Computed values

amorphous ternary oxide containing gallium and zinc in a mole ratio of 1 to 5, O atom (neighbours Ga at 1.88 Å (which has 4 O), Zn at 1.97 Å (4 O), Zn at 2.01 Å (3 O), Zn at 2.03 Å (4 O); 3.19 Å from the defect) at an O vacancy (charge +2; the missing O was bonded to 2 Ga and 1 Zn; nearest metals Zn at 2.3 Å, Ga at 2.9 Å, Ga at 2.9 Å, Zn at 3.0 Å and Zn at 3.2 Å), smeared by 1 eV, energy axis anchored to the peak position measured for ZnO by r²SCAN with a full core hole (remark: not checked against measurements; a learned potential made the glass; includes a lasting rearrangement of the glass) -> σ_peak (O K-edge absorption, 1st of 3 peaks) 1.10 Mb, O K-edge XAS peak cross-section (peak 2 of 3) 0.79 Mb, O K-edge absorption cross section at the 3rd of 3 peaks 0.76 Mb
ZnO (P63mc) with V on 2.78% of the Zn sites (1.2×10²¹ cm⁻³), periodic array of neutral dopants, at the undoped r2SCAN lattice, no spin-orbit coupling by LAK on r²SCAN geometries (remark: not checked against measurements; one dopant per cell can't show mixed charge states) -> number of free electrons donated by each dopant atom 1
Si(100)-(2×1) with the dangling bond of each dimer atom saturated by H, band of the skeletal bend at C bonded to two C and O (mixed with the skeletal bend at Ir bonded to four O and Si; the 4th highest in wavenumber of 4 such; 2 modes per cell) at the reacting site after the step Si-H* + Ir(acac)3 → Si-Ir(acac)2* + Hacac, cell covering 1.2 square nanometres by r²SCAN+rVV10 (remark: the product may have lower forms) -> assigned motion's contribution to the vibrational band 47 %
zero-bias MIM junction of FE Hf0.5Zr0.5O2(001) (Pca2_1) with W(110) on both sides, 8 cation planes thick, ordered alloy, bcc W strained to fit the film, abrupt single-domain model, polarization counted from cubic fluorite, with 1/2 O removed and 1/2 N added for each outermost cation at its top interface, polarized toward the top interface by r²SCAN+rVV10 (remark: not checked against measurements) -> out-of-plane electric field E_z inside the film (negative if antiparallel to P) -1.2 MV/cm
amorphous ternary oxide containing indium and zinc in a mole ratio of 1 to 2, Zn atom (bonded to 5 O; to 6 O without the defect; 2.33 Å from the defect) at an O vacancy (charge 0; the missing O was bonded to 4 Zn; nearest metals Zn at 1.4 Å, Zn at 1.6 Å, Zn at 1.7 Å, Zn at 2.3 Å and Zn at 3.1 Å) by LAK on r²SCAN geometries (remark: such values missed their lab check; a learned potential made the glass; the sign means little, as η is near 1) -> zinc-67 quadrupolar coupling C_Q -15.5 MHz
N replacing O, plus added H, near the interface of an amorphous SiO2 layer on amorphous InGaZnO4, 1.3 Å into the a-InGaZnO4 from interface 1 by TASK (remark: one site in one model; a metastable level in HSE06; the passivant doesn't stay bonded at the defect; includes a wider rearrangement of the stack; an unsure charge correction; the same calculation in HSE06 missed its lab check) -> +5/+4 trap level above the valence band edge of amorphous InGaZnO4 1.44 eV
amorphous ternary oxide containing gallium and zinc in a mole ratio of 2 to 1, O atom (neighbours Ga at 1.91 Å (which has 3 O), Zn at 1.94 Å (4 O), Zn at 2.11 Å (4 O), Zn at 2.13 Å (4 O); 2.37 Å from the defect) at an O vacancy (charge 0; the missing O was bonded to 2 Ga and 1 Zn; nearest metals Ga at 1.4 Å, Ga at 1.5 Å, Zn at 2.1 Å, Zn at 3.1 Å and Ga at 3.1 Å) by HSE06 on r²SCAN geometries (remark: such values missed their lab check; a learned potential made the glass) -> nuclear quadrupole coupling constant C_Q of ¹⁷O 2.17 MHz, EFG tensor asymmetry 0.78
wurtzite GaN in P6_3mc, No. 186, interstitial W atom (W_i), charge +2, spin 1, about Cs symmetry, nucleus: W with 4 N at 1.96 to 2.54 Å and 1 Ga at 2.38 Å, part of the defect and with the most spin by PBEsol on HSE06 geometries -> spin-up minus spin-down electron count in the atom's Voronoi cell 1.321 electrons
low quartz (SiO2), As-Sn pair (AsSi–SnSi), charge 0, spin 1/2, about C1 symmetry, nucleus: O with 1 Si at 1.62 Å and 1 As at 1.79 Å, 1.79 Å from the atom with the most spin by DFT-HSE06 (remark: this charge is never the stable one) -> atomic p spin population ρ_p (PAW sphere) 0.156 electrons
HCHO* → HCO* + H* on Ru(0001) already carrying 2.9 × 10¹⁴ PF3/cm², 1.02 nm² of surface per periodic cell by harmonic transition-state theory on r²SCAN+rVV10//rev-vdW-DF2 (remark: the same calculation in rev-vdW-DF2 missed its lab check on clean surfaces' barriers; any barrier to entering the layer is left out) -> log10 of the reactive uptake coefficient at 300 °C, excluding site blocking by the layer 0.0
interstitial H in amorphous In-Zn oxide (In:Zn = 1:1), mean over 9 sites with 1 In + 1 Zn around the site, Fermi level at the conduction band minimum, against ½H2 by DFT-HSE06 (remark: a learned potential made the glass; not checked against measurements; some of its traps are shallow in r2SCAN, and may ionise in a larger cell) -> formation energy E_f of the -1 charge state (-1 state restricted to the hydride) 1.23 eV
cubic Y2O3 in Ia-3, No. 206, Y-site Al (AlY), charge +1, C1 but nearly C2 symmetry, local vibrational mode: the only one, mainly a stretch of O-Al by HSE06 at r²SCAN's lattice (remark: its lab check passed, but had no case like this; may lie within the host's longitudinal optical band) -> harmonic frequency 648 cm⁻¹
Al on Ga's site near the interface of amorphous Al2O3 on β-Ga2O3(-201), 2.3 Å into the β-Ga2O3 from interface 1 by DFT-HSE06 (remark: one site in one model; shallow levels aren't counted) -> stable charge across the gap of β-Ga2O3 0.00 e
second intermediate in the aqueous cleavage of the Si-Si bond of SiF2-Si on an edge of a ten-atom cage cut from silicon and capped with H, as on a (100) face (a cluster model of silicon) by acid hydrolysis with H3O⁺, 3 further explicit waters, etchant at 1 mol/L, associative path; at this point: adduct by B3LYP-D4/C-PCM -> Si-Si bond distance (bond to the leaving group) 2.357 Å, length of the new Si-O bond 1.723 Å, ∠(new bond, bond to LG) 122 degrees
amorphous ternary oxide containing indium and gallium in a mole ratio of 1 to 1, O atom (bonded to 3 Ga; 2.98 Å from the defect) at interstitial H (charge +1; as a hydroxyl; nearest metals Ga at 2.5 Å, In at 2.6 Å, Ga at 2.6 Å, Ga at 2.7 Å and In at 2.8 Å) by HSE06 on r²SCAN geometries (remark: such values missed their lab check; a learned potential made the glass; includes a lasting rearrangement of the glass) -> nuclear quadrupole coupling constant C_Q of ¹⁷O 5.61 MHz
β-Si3N4, interstitial Ta atom (Ta_i), net magnetization 2 μB (q = +3), 3 μB (q = +2) by DD-r²SCAN -> ΔQ (+3/+2) 0.62 amu^½ Å, largest atomic displacement between the +3 and +2 charge states 0.04 Å
an extra Ga atom in amorphous Ni50Ta50, relaxed from the largest voids, mean over sites by DFT-r2SCAN (remark: not checked against measurements; a learned potential made the glass; some hops end in hardly any well) -> solution energy at the easiest hop's saddle against bulk Ga 1.35 eV
gas-phase dissociative ionization e⁻ + MoCp(NH2)2 → MoCp(NH2)⁺ + NH2 + 2 e⁻ by CCSD(T)//ωB97X-D3(BJ) (remark: not checked against measurements; a ground state's spin is unsure) -> 0 K thermochemical threshold energy 9.19 eV
amorphous In-Ga-Zn oxide (In:Ga:Zn = 3:2:1), O atom (bonded to 2 In and 1 Ga; 3.54 Å from the defect) at an O vacancy holding one H (charge +1; as H on metal; the missing O was bonded to 1 In, 2 Ga and 1 Zn; nearest metals Ga at 1.9 Å, In at 2.4 Å, Zn at 2.5 Å, Ga at 2.6 Å and Ga at 3.5 Å) by DFT-r2SCAN (remark: not checked against measurements; a learned potential made the glass; without the cell's charged background, about 0.2 eV higher per unit of positive charge; with the core hole its sign may differ) -> initial-state ΔBE(O 1s) vs. the O mean in the defect-free film -0.64 eV, O 1s BE shift (initial state only, same atom, defective minus pristine) 0.00 eV
amorphous InGaZnO_x (In/Ga/Zn molar ratio 2/1/1), O atom (bonded to 3 In and 1 Zn; 3.97 Å from the defect) at an O vacancy with one H 2.3 Å away (charge -1; as H on metal; the missing O was bonded to 1 In, 1 Ga and 1 Zn; the metals nearest to the vacant site are Ga at 1.6 Å, In at 1.8 Å, Zn at 2.6 Å, Zn at 2.9 Å and Ga at 3.4 Å) by HSE06 on r²SCAN geometries (remark: such values missed their lab check; a learned potential made the glass; metals trap two of the electrons, and in HSE06 such forms are almost never as stable as charge +1) -> nuclear quadrupole coupling constant C_Q of ¹⁷O -1.66 MHz
amorphous ternary oxide containing indium and zinc in a mole ratio of 5 to 1, In atom (neighbours O at 2.07, 2.15, 2.19, 2.29 and 2.42 Å; H at 1.91 Å; nearest metal In at 3.22 Å; 1.91 Å from the defect) at an O vacancy holding one H (charge -1; as H on metal; the missing O was bonded to 3 In; nearest metals In at 1.8 Å, In at 2.1 Å, In at 2.4 Å, In at 3.4 Å and In at 3.6 Å) by r²SCAN ΔSCF (remark: not checked against measurements; a learned potential made the glass; it may ionize in a larger cell; metals trap two of the electrons, and in HSE06 such forms are almost never as stable as charge +1; without the cell's charged background, about 0.2 eV higher per unit of positive charge) -> In 3d core-level shift (CLS) from the mean In binding energy in the pristine film 0.11 eV
clean InN(11-20) surface, reaction SiH4(g) → SiH3* + H* (dissociative adsorption; SiH3 goes to the N atom and H to the In atom) at two bonded surface atoms (bare In and bare N), cell cross-section 1.40 nm² parallel to the surface by RPBE//r²SCAN+rVV10 (remark: not checked against measurements) -> product energy referenced to the separated reactants -1.16 eV
3C-GaP, Si-Si pair (SiGa–SiGa), lowest-energy configuration for each charge state by DFT-r2SCAN (remark: not checked against measurements) -> V_rel (q = 0) -5.1 Å³, biaxial strain coefficient of the defect formation energy ((001) plane, tensile positive), lowest value over all orientations, charge state 0 11 meV/%, upper bound over defect orientations of the formation energy change per unit tensile biaxial strain in the (001) plane, defect charge 0 73 meV/%, dE_f/dε for uniaxial stress ∥ [110] (ε > 0 in tension, q = 0, min. over orientations) -19 meV/%, maximum ∂E_form/∂ε over orientations, uniaxial tension along [110] with lateral relaxation, charge state 0 39 meV/%
heavily manganese-doped GaN (P63mc, 2.78% of the gallium replaced, 1.2×10²¹ dopant atoms/cm³), periodic array of neutral dopants, at the undoped r2SCAN lattice, a competing form, site symmetry 3m by DFT-r2SCAN (remark: not checked against measurements) -> energy relative to the preferred configuration with 3m site symmetry 1.33 eV, avg. NN bond length at the Mn atom 1.910 Å, shortest Mn nearest-neighbor distance 1.903 Å, longest Mn nearest-neighbor bond length 1.930 Å, Mn displacement from the substitutional site 0.02 Å